Computed values

PBEsol predicts that LiMnO₂ (space group P2/c) has a unit-cell parameter a of 2.772 Å, a b of 5.687 Å and a c of 5.328 Å.